{"formula": "Fe2CoNi", "sg": "I4/mmm", "xc": "GGA-PBEsol", "resistivity–mean free path product in the basal plane [10⁻¹⁶ Ω m²]": 5.614, "c-axis resistivity–mean free path product [10⁻¹⁶ Ω m²]": 9.097}
{"formula": "rhombohedral Zr2CN", "sg": "R-3m, rhombohedral", "xc": "GGA-PBE", "resistivity–mean free path product in the basal plane [10⁻¹⁶ Ω m²]": 10.44, "c-axis resistivity–mean free path product [10⁻¹⁶ Ω m²]": 10.85}
{"formula": "NiRu", "sg": "P4/mmm", "xc": "GGA-PBE", "resistivity–mean free path product in the basal plane [10⁻¹⁶ Ω m²]": 4.419, "c-axis resistivity–mean free path product [10⁻¹⁶ Ω m²]": 4.543}
{"formula": "trigonal ZrNbCN", "sg": "P3m1, trigonal", "xc": "GGA-PBE", "resistivity–mean free path product in the basal plane [10⁻¹⁶ Ω m²]": 31.17, "c-axis resistivity–mean free path product [10⁻¹⁶ Ω m²]": 15.17}
{"formula": "gamma-TiCu", "case": "pressure: 8 GPa", "xc": "GGA-PBE", "resistivity–mean free path product in the basal plane [10⁻¹⁶ Ω m²]": 9.428, "c-axis resistivity–mean free path product [10⁻¹⁶ Ω m²]": 13.70}
{"formula": "α-zirconium", "xc": "GGA-PBEsol", "resistivity–mean free path product in the basal plane [10⁻¹⁶ Ω m²]": 15.05, "c-axis resistivity–mean free path product [10⁻¹⁶ Ω m²]": 9.365}
{"formula": "AlB2-type NbB2", "sg": "P6/mmm", "case": "at 10 GPa", "xc": "GGA-PBE", "resistivity–mean free path product in the basal plane [10⁻¹⁶ Ω m²]": 5.998, "c-axis resistivity–mean free path product [10⁻¹⁶ Ω m²]": 5.784}
{"formula": "hexagonal molybdenum phosphide", "case": "pressure: 4.5 GPa", "xc": "GGA-PBEsol", "resistivity–mean free path product in the basal plane [10⁻¹⁶ Ω m²]": 12.30, "c-axis resistivity–mean free path product [10⁻¹⁶ Ω m²]": 8.842}
{"formula": "hexagonal niobium arsenide (NbAs)", "sg": "P6_3/mmc, hexagonal", "xc": "GGA-PBE", "resistivity–mean free path product in the basal plane [10⁻¹⁶ Ω m²]": 25.49, "c-axis resistivity–mean free path product [10⁻¹⁶ Ω m²]": 23.74}
{"formula": "beta-Sn", "sg": "I41/amd", "xc": "GGA-PBE", "resistivity–mean free path product in the basal plane [10⁻¹⁶ Ω m²]": 7.914, "c-axis resistivity–mean free path product [10⁻¹⁶ Ω m²]": 9.653}
{"formula": "tetragonal NiRh2", "sg": "I4/mmm, tetragonal", "case": "at the lattice parameters of NiCu2", "xc": "GGA-PBEsol", "resistivity–mean free path product in the basal plane [10⁻¹⁶ Ω m²]": 3.532, "c-axis resistivity–mean free path product [10⁻¹⁶ Ω m²]": 3.431}
{"formula": "tetragonal W3Nb2", "sg": "I4/mmm, tetragonal", "xc": "GGA-PBEsol", "resistivity–mean free path product in the basal plane [10⁻¹⁶ Ω m²]": 7.379, "c-axis resistivity–mean free path product [10⁻¹⁶ Ω m²]": 9.365, "Hill-averaged Poisson ratio": 0.315, "polycrystalline longitudinal sound velocity [km/s]": 5.235, "transverse sound velocity v_t of the polycrystalline aggregate [km/s]": 2.720, "elastic Debye temperature θ_D [K]": 357.3}
{"formula": "tetragonal FeCo2Ni", "sg": "P4/mmm, tetragonal", "case": "at the lattice parameters of FePt2Ni", "xc": "GGA-PBE", "resistivity–mean free path product in the basal plane [10⁻¹⁶ Ω m²]": 7.548, "c-axis resistivity–mean free path product [10⁻¹⁶ Ω m²]": 7.364}
{"formula": "trigonal LiSi2", "sg": "P-3m1, trigonal", "xc": "GGA-PBE", "resistivity–mean free path product in the basal plane [10⁻¹⁶ Ω m²]": 15.21, "c-axis resistivity–mean free path product [10⁻¹⁶ Ω m²]": 15.41}
{"formula": "hexagonal InCu2", "sg": "P6/mmm, hexagonal", "xc": "GGA-PBEsol", "resistivity–mean free path product in the basal plane [10⁻¹⁶ Ω m²]": 10.57, "c-axis resistivity–mean free path product [10⁻¹⁶ Ω m²]": 10.73}
{"formula": "PtCu2", "sg": "I4/mmm", "xc": "GGA-PBEsol", "resistivity–mean free path product in the basal plane [10⁻¹⁶ Ω m²]": 7.290, "c-axis resistivity–mean free path product [10⁻¹⁶ Ω m²]": 10.22}
{"formula": "tetragonal Zr2Ag", "sg": "I4/mmm, tetragonal", "case": "pressure: 4.5 GPa", "xc": "GGA-PBEsol", "resistivity–mean free path product in the basal plane [10⁻¹⁶ Ω m²]": 13.05, "c-axis resistivity–mean free path product [10⁻¹⁶ Ω m²]": 11.30}
{"formula": "hexagonal AgCuAl2", "sg": "P-6m2, hexagonal", "xc": "GGA-PBE", "resistivity–mean free path product in the basal plane [10⁻¹⁶ Ω m²]": 12.53, "c-axis resistivity–mean free path product [10⁻¹⁶ Ω m²]": 12.03}
{"formula": "PtAgCu2", "sg": "R-3m", "case": "on the lattice of NiAgCu2", "xc": "GGA-PBEsol", "resistivity–mean free path product in the basal plane [10⁻¹⁶ Ω m²]": 7.097, "c-axis resistivity–mean free path product [10⁻¹⁶ Ω m²]": 10.49}
{"formula": "TiMoN", "sg": "P3m1", "case": "on the lattice of TiMoC", "xc": "GGA-PBEsol", "resistivity–mean free path product in the basal plane [10⁻¹⁶ Ω m²]": 10.93, "c-axis resistivity–mean free path product [10⁻¹⁶ Ω m²]": 10.20}
{"formula": "rhombohedral PtCu2Al", "sg": "R-3m, rhombohedral", "xc": "GGA-PBEsol", "resistivity–mean free path product in the basal plane [10⁻¹⁶ Ω m²]": 6.967, "c-axis resistivity–mean free path product [10⁻¹⁶ Ω m²]": 18.85}
{"formula": "tetragonal RePt2Ni", "sg": "P4/mmm, tetragonal", "xc": "GGA-PBEsol", "resistivity–mean free path product in the basal plane [10⁻¹⁶ Ω m²]": 4.996, "c-axis resistivity–mean free path product [10⁻¹⁶ Ω m²]": 5.215, "Hill-averaged Poisson ratio": 0.342, "polycrystalline longitudinal sound velocity [km/s]": 4.864, "transverse sound velocity v_t of the polycrystalline aggregate [km/s]": 2.384, "elastic Debye temperature θ_D [K]": 332.6}
{"formula": "hexagonal LiPt", "sg": "P-6m2, hexagonal", "xc": "GGA-PBEsol", "resistivity–mean free path product in the basal plane [10⁻¹⁶ Ω m²]": 7.227, "c-axis resistivity–mean free path product [10⁻¹⁶ Ω m²]": 30.50}
{"formula": "HfNbCN", "sg": "R3m", "xc": "GGA-PBEsol", "resistivity–mean free path product in the basal plane [10⁻¹⁶ Ω m²]": 7.772, "c-axis resistivity–mean free path product [10⁻¹⁶ Ω m²]": 13.65}